First-principles data

CoNiBa₂N₂ [Pmmm] | r²SCAN | calculated bandgap energy 0.00 eV
Al₂PdIrNi₂Ti₂ [P-4m2] | r²SCAN | magnetic moment 0.00 μ_B/atom
Ga₆V₅Hf [Cmmm] | r²SCAN | worst-axis ρ_0λ 36.5 ×10⁻¹⁶ Ω m²
Al₉Ni₂Y₃ [Immm] | r²SCAN | absorptive part ε_2 of the interband dielectric function averaged from 800 to 2500 nm 29
double perovskite TaLa₂NaO₆ | r²SCAN | mean Na Bader volume 7.5 Å3 | mean La Bader volume 18.5 Å3 | mean Ta Bader volume 8.8 Å3 | mean O Bader volume 14.2 Å3
VSn₂F₆ [C2/c] | r2SCAN+U shifted to the HSE06 gap | calculated absorption onset relative to the band gap 0.12 eV | photon energy hν at the 10 per micron onset of direct absorption 4.83 eV | α_dir(589 nm) 0.00 per μm | ideal PCE at 0.5 μm absorber thickness (direct transitions only) 8.0 %
ZnMgLi₂As₂ [P-4m2] | r²SCAN | heat of formation -0.74 eV/atom
Co₃Mn₂V [Cmmm] | r²SCAN | heat of formation -0.22 eV/atom
Ta₂Ca₄O₉ [Pbcn] | r2SCAN shifted to the HSE06 gap | n_∞ 1.89 | ε_∞ 3.57 | refractive index at 589 nm 1.92 | long-wavelength birefringence 0.066 | birefringence (λ = 589 nm) 0.070 | constringence 43
MnCrSi₂ [P2₁] | HSE | calculated bandgap energy 0.00 eV
Ag₄ScY [C2/m] | r²SCAN (remark: metallic, and in good metals electrons carry most of the heat) | B/G ratio 2.50 | longitudinal sound velocity v_L 4.17 km/s | v_t 2.13 km/s | Debye sound velocity v_D 2.39 km/s | Debye temperature T_D 262 K | amorphous limit of the lattice thermal conductivity 0.64 W/m·K
Co₂ScSi₄ [Pnma] | r²SCAN | interband ε_2 at 3 eV 17 | interband ε_2 at 5 eV 12
BiInNi₆ [P4/mmm] | r²SCAN | average volume per atom 13.1 Å³ per atom
Ta₂Ti₄C₃Sb₃ [C2/c] | r²SCAN | worst-axis ρ_0λ 20.0 ×10⁻¹⁶ Ω m²
UKGeO₅ [C2/c] | r2SCAN+U shifted to the HSE06 gap | n_∞ 1.83 | ε_∞ 3.35 | refractive index at 589 nm 1.86 | long-wavelength birefringence 0.068 | birefringence (λ = 589 nm) 0.073 | constringence 35
HgCuTl₂Br₅ [Cmc2₁] | r2SCAN+rVV10 | energy above the hull (EAH) 21 meV/atom | cohesive energy per atom 2.57 eV/atom | crystallographic density D_x 6.77 g/cm^3 | formation energy with SOC -0.637 eV/atom